crystal & symmetry & system & functional & remark & result \\
\hline
LaAuZnAs2 & P3m1 & - & DFT (PBEsol) & - & energy of formation -0.69 eV/atom \\
orthorhombic LuSeCl & Pmmn & - & MS2 & doubtful & mean electron mass 1.53 m_e \\
SrNiF4 & Cmcm & - & r2SCAN meta-GGA & doubtful & hole mass (harmonic mean over directions) 2.795 m_e \\
triclinic copper silver lead telluride (Cu$_{3}$AgPb$_{2}$Te$_{6}$) & P1 & +3% [001] uniaxial strain, lateral dimensions fixed & r2SCAN meta-GGA & - & calculated band gap 0.00 eV \\